First-principles data

With r2SCAN ΔSCF on r2SCAN+rVV10 geometries, we obtain for a B atom (bonded to 3 H, and to O of the surface) of intact adsorbed BH3 on amorphous HfO2 surface at a coverage of 6.7 OH per nm² (surface coverage 0.84 nm⁻²) (remark: its lab check passed, but had no case like this; one small patch, and a learned potential made the glass) a B 1s core-level binding energy (CLBE, from the surface's pre-adsorption vacuum level, aligned to one measured peak) of 194.01 eV.
Calculations on a B atom (bonded to 3 C, and to Si of the surface) of intact adsorbed BMe3 on bare C54-TiSi2(001) (coverage 0.64 per nm²) with PBEsol ΔSCF on r2SCAN+rVV10 geometries (remark: its lab check passed, but had no case like this; the thin slab distorts; the surface is metastable, as it has a lower form; a bond of the surface opens) yield a B 1s binding energy (referenced to the Fermi level, calibrated to one measured line) of 188.74 eV.